According to PBEsol ΔSCF on r²SCAN geometries, an Al atom (bonded to 1 N at 1.81 Å and 3 O at 1.81 to 1.84 Å; bonded to the added N; 3.6 Å into the amorphous Al2O3 from the electrode's outer plane) at N on O's site (2.1 Å into the amorphous Al2O3 from the electrode's outer plane) in a stack of TiN(001)/a-Al2O3/TiN(001) stack (remark: atoms' shifts narrowly missed their lab check; one small model of the interface; the stack has a lower, rebuilt form; the shift's zero is unsure by a few tenths of an eV; the frozen core made Al's shifts 12% off in test molecules) has a ΔBE(Al 2p) vs. the defect-free a-Al2O3 average at 3–5.5 Å from the metal of -0.59 eV, an initial-state contribution to the Al 2p core-level shift relative to the average line 3 to 5.5 Å from the metal in defect-free amorphous Al2O3 of -0.43 eV and a screening part of the Al 2p XPS chemical shift, measured from the mean line position 3–5.5 Å away from the metal in amorphous Al2O3 with the defect absent of -0.16 eV.
At the harmonic transition-state theory on RPBE//rev-vdW-DF2 level, the reaction Zn(iPr-amd)(C2H5)* → Zn(iPr-amd)* + C2H5* on Co(0001) (iPr-amd: N,N'-diisopropylacetamidinate) (remark: the reactant is unbound in this method, so this means little) shows a log₁₀ of the forward rate constant k_f (s⁻¹) at 200 °C of 4.9, a log₁₀ of the forward rate constant k_f (s⁻¹) at 300 °C of 6.1 and a log₁₀ of the forward rate constant k_f (s⁻¹) at 400 °C of 7.0.
According to transition-state theory on r²SCAN+rVV10, the reaction Ge-O + HBr → Ge-Br + H-O of one molecule with one Ge-O bond in amorphous GeO2 (at one 1.75 Å bond picked for a low transition state, with the attacked Ge bonded to 4 O, and the leaving O to 2 Ge at an angle of 127° to the bond) (remark: not checked against measurements; a learned potential made the glass; may be several orders of magnitude too high; the highest of 2 saddles; no tunnelling or back reaction) has a log10(k/s⁻¹) at 25 °C, with the molecule already next to the bond of 4.6 and a log₁₀ of the pseudo-first-order rate constant per bond in s⁻¹, in equilibrium with gas at 1 bar and 25 °C of 4.6.
At the DD-PBE0 level, Cl on O's site in amorphous In-Ga oxide (In:Ga = 1:1) (Fermi level at the conduction band minimum, against ½Cl2 and ½O2) (remark: a learned potential made the glass; not checked against measurements) shows a std. dev. of formation energy over sites, q = +1 of 0.36 eV.
At the PBE0-D3(BJ)//ωB97X-D3(BJ) level, the product complex (PC) for the silylation Co(CH2CHCH2)(CO)3(g) + SiHCl3(g) → Co(SiCl3)(CO)3(g) + CH3CHCH2(g) (total electron spin 0) (remark: not checked against measurements) shows an enthalpy relative to the separated reactants at 298 K of -92.1 kJ mol⁻¹.
At the HSE06 on r²SCAN geometries level, an O atom (bonded to 3 In and 1 Ga; 2.90 Å from the defect) at an O vacancy holding one H (charge +1; as H on metal; the missing O was bonded to 3 In; nearest metals In at 2.0 Å, In at 2.1 Å, In at 2.3 Å, Zn at 2.8 Å and Ga at 3.3 Å) in amorphous multicomponent oxide with In, Ga and Zn cations in a mole ratio of 3:1:1 (remark: such values missed their lab check; a learned potential made the glass; includes a lasting rearrangement of the glass) shows an oxygen-17 quadrupolar coupling C_Q of 3.35 MHz.
According to r²SCAN+rVV10, the band of the symmetric N-H stretch of weakly hydrogen-bonded NH2 bonded to Si (7 modes per cell) at the reacting site before the step N-H* + HfI4 → N-HfI3* + HI on (0001)-oriented β-Si3N4 with 6.0 NH2 and 6.0 NH surface species per nm² (lateral cell size 1.5 nm²) has an average length of the bonds undergoing the stretching vibration of 1.011 Å, a Cartesian interatomic force constant along the bond of 41.8 eV/Å² and a H-bond length d(H···N) of 2.24 Å.
According to HSE06 hybrid DFT, a pair made of germanium incorporated on the zirconium sublattice and strontium incorporated on the zirconium sublattice (GeZr–SrZr) in monoclinic ZrO2 in P21/c, No. 14 (charge -1, spin 1/2, about C1 symmetry, nucleus: O with 3 Zr at 2.06 to 2.14 Å, 2.71 Å from the atom with the most spin) (remark: this charge is never the stable one) has a p-projected spin magnetization within the atom's PAW sphere of 0.015 electrons.
At the ωB97M-V/C-PCM//B3LYP-D4 level, the aqueous cleavage of the Si-C bond of SiF3-CH=CH2 (a cluster model of a low-k film, as made or after a plasma) by acid hydrolysis with H3O⁺ (3 further explicit waters, etchant at 1 mol/L, associative path) (remark: this method missed its lab check; no saddle was found, so a constrained structure stands in for it; in ωB97M-V/SMD it lies below a neighboring minimum, so is no barrier from that side; probably too high, as the hydronium must stay beside the bond) shows a free energy of the Si–O bond-forming transition state TS1 relative to the isolated reactants at 25 °C of 68.7 kJ mol⁻¹.
At the r²SCAN molecular dynamics level, one impact of a neutral 5 eV H atom on clean MgO(100) surface (incident along the normal, on a line that passes 1.09 Å from O at the top and 1.11 Å from Mg at the top, slab at 0 K) (remark: the total energy wasn't well conserved; one trajectory, not a mean) shows a kinetic energy of all atoms neither sputtered nor reflected at the end of the run (222 fs) of 2.13 eV, a ΔE_pot(t_end = 222 fs) of 2.55 eV and a dissipated energy E_diss from damping that mimics the surrounding solid (end of run, 222 fs) of 0.89 eV.
At the ωB97X-D3(BJ) level, the reactant complex of the gas-phase oxidative addition Rh(MeCp) + SiHCl3 → RhH(SiCl3)(MeCp) (on the triplet surface) shows an entropy difference ΔS vs. free reactants (298 K, 1 bar) of -163.0 J/(mol K), a rhodium–chlorine interatomic distance (shorter additional reactant–reactant bond) of 2.51 Å, a Mayer bond order of the shorter additional Rh-Cl bond between the two reactants of 0.37, a length of the longer additional bond between the reactants (Rh-Cl) of 2.64 Å, a Rh–Cl Mayer bond order (longer extra bond linking the reactants) of 0.30 and a Hirshfeld fragment charge (first reactant) of 0.10 e.
At the r2SCAN meta-GGA level, a pair made of beryllium incorporated on the indium sublattice and a phosphorus vacancy (BeIn–VP) in InP (lowest-energy configuration for each charge state) shows a ΔV_rel (q = +2, E_F = E_V) of 3.7 Å³, a relaxation volume for q = +2, E_F at the CBM of 31.1 Å³, a dE_f/dε_∥ ((001) biaxial strain, tension positive, charge state +2, E_F = E_VBM) of -14 meV/%, a rate of change of the formation energy with uniaxial-stress tensile strain along [110], q = +2, Fermi energy at the valence band edge, lowest value over orientations of -20 meV/% and a max ∂E_form/∂ε for [110] uniaxial stress, tension positive, maximum taken over orientations, charge state q = +2, ε_F = VBM of 6 meV/%.
According to PBE0-D3(BJ)//ωB97X-D3(BJ), the gas-phase protolysis Zr(N(CH3)2)4 + HI → Zr(N(CH3)2)3I + HN(CH3)2 (remark: the same calculation in ωB97M-V missed its lab check on transition metals' reaction enthalpies) has a 298 K reaction enthalpy of -120.5 kJ mol⁻¹.
At the r2SCAN meta-GGA level, a pair made of hafnium incorporated on the aluminum sublattice and a nitrogen vacancy (HfAl–VN) in AlN (total magnetic moment 1 μB for q = -1 and 0 μB for q = -2) (remark: this method missed its lab check) shows a (1-/2-) charge transition level above the VBM of 4.34 eV and a (1-/2-) charge transition level below the CBM of 0.57 eV.
At the r2SCAN meta-GGA level, a pair made of barium incorporated on the hafnium sublattice and carbon incorporated on the oxygen sublattice (BaHf–CO) in monoclinic HfO2 in P21/c, No. 14 (lowest-energy configuration for each charge state) (remark: not checked against measurements) shows a lowest principal elastic dipole moment at charge +2 and E_F = E_v (positive sign: defect expands the lattice) of 14.6 eV, an intermediate principal double-force moment of the defect (elastic dipole, positive = expansive), charge +2, Fermi level at the top of the valence band of 23.8 eV and a highest principal component of the elastic dipole tensor, P_max (charge state +2, Fermi level at the valence band maximum, positive for expansion of the host) of 34.6 eV.
According to r2SCAN meta-GGA, a pair made of nitrogen incorporated on the oxygen sublattice and sulfur incorporated on the oxygen sublattice (NO–SO) in beta-Ga2O3 in C2/m, No. 12 (O site (3 × Ga, 1.84–1.94 Å), q = +3) has a QTAIM charge of a single O atom 2.0 Å away from the defect centre of -1.22 e, an average net Bader charge of 2 gallium atoms at a distance of 2.5 Å from the defect centre of 1.83 e, a QTAIM charge of a single Ga atom 2.6 Å away from the defect centre of 1.92 e, a QTAIM charge of a single O atom 2.7 Å away from the defect centre of -1.30 e, a QTAIM charge of a single Ga atom 2.8 Å away from the defect centre of 1.98 e and a QTAIM charge of a single Ga atom 3.2 Å away from the defect centre of 1.91 e.
According to r²SCAN on r²SCAN+rVV10 geometries, chlorine-doped γ-InSe, R3m, with Cl substituting for 2% of the Se atoms (3.4×10²⁰ /cm³) (bulk layered structure, periodic neutral dopants, site beside 3 In in the upper half of the layer (along z), host r2SCAN+rVV10 lattice, SOC off) (remark: not checked against measurements) has a Fermi energy measured from the bottom of the conduction band for rigid filling of the undoped host bands with as many electrons of 0.726 eV and a N(E_F) of the undoped host with rigid bands filled to the same electron concentration of 3.5e+21 per eV per cm³.
According to r²SCAN+rVV10, the band of the O-H stretch of weakly hydrogen-bonded OH bonded to Hf and two La (one mode per cell) at the reacting site after the step O-H* + HfCl4 → O-HfCl3* + HCl on hydroxylated (0001) face of La2O3 in the hexagonal phase with an areal density of 10.0 OH per nm² (lateral cell size 1.2 nm²) (remark: one of several forms of this termination; the product may have lower forms) has an average length of the bonds undergoing the stretching vibration of 0.969 Å, a Cartesian interatomic force constant along the bond of 46.3 eV/Å² and a H-bond length d(H···Cl) of 2.63 Å.
According to rev-vdW-DF2, an ordered monolayer of the carboxylic acid C12H24O3 (R-COOH → RCOO* + ½ H2, R = 11-hydroxyundecyl) on clean platinum (111) surface (remark: not checked against measurements; a small difference, which magnifies errors) has a reaction energy ΔE_r per molecule inserted into the monolayer (from 3.75 to 4.28 molecules/nm², negative if downhill) of -1.5 eV and a reaction energy ΔE_r per molecule inserted into the monolayer (from 4.28 to 5.00 molecules/nm², negative if downhill) of -0.9 eV.
At the HSE06 hybrid DFT level, polar orthorhombic HfO2 (space group Pca2_1) with 3.12% of the cations replaced by Ba and 3.12% by Mo (stress-free, one Hf30BaMoO64 SQS, monodomain, 1 = long axis, 3 = polarization direction with fluorite as the nonpolar reference) (remark: not checked against measurements) shows an elastic modulus C11 of 152 GPa, an elastic modulus C22 of 353 GPa, an elastic modulus C33 of 344 GPa, an elastic modulus C23 of 100 GPa, an elastic modulus C13 of 15 GPa and an elastic modulus C12 of 52 GPa.
At the HSE06 hybrid DFT level, gold incorporated on the gallium sublattice (AuGa) in GaAs (charge +1, spin 3/2, about C3v symmetry, nucleus: Ga with 4 As at 2.45 to 2.46 Å, 4.03 Å from the atom with the most spin, mean of 6 alike) (remark: the ground state is unsure) shows a ∫(ρ↑ − ρ↓) dV over the atom's Voronoi cell of 0.016 electrons, a s-projected spin magnetization within the atom's PAW sphere of -0.002 electrons, a p-projected spin magnetization within the atom's PAW sphere of 0.009 electrons and an integrated d spin density inside the atomic PAW sphere of 0.009 electrons.
According to DFT (PBEsol), a pair made of a substitutional indium atom and a niobium vacancy (InNb–VNb) in Nb (lowest-energy structure on the migration pathway) (remark: a rival form or path lies close; this method missed its lab check) has a V_rel of -5.0 Å³.
According to r²SCAN-D4/SMD//B3LYP-D4, NH3-assisted hydrolysis of the Si–N bond in the silicon nitride cluster model Si(NH2)F2-NHSiH3 in aqueous solution (explicit solvation by 3 further H2O, 1 mol dm⁻³ etchant, by an associative mechanism) (remark: this method missed its lab check; ωB97M-V's Si-N barriers are far below those from measured etch rates) has a Gibbs free energy barrier at 25 °C (largest rise from the reactants or any preceding minimum) of 42.1 kJ mol⁻¹ and a log10 of the pseudo-first-order Eyring rate constant per bond in s⁻¹ at 25 °C and 1 mol/L etchant of 5.4.
At the rev-vdW-DF2 level, CH3CHOH on Mo(110) in the presence of preadsorbed acac (2.3 ligands/nm²) (1.75 nm² cell, acac: acetylacetonate) (remark: the layer has a lower arrangement that the search missed) shows a d(O–H) in the adsorbate of 0.98 Å.